Simulation summary

We ran HSE06 hybrid DFT on P on Se's site next to Re on W's site in 2H-WSe2 (P63/mmc) (2H polytype, at the measured lattice, charge 0, Cs symmetry) and found that its P–Re bond length at the defect is 2.422 angstrom.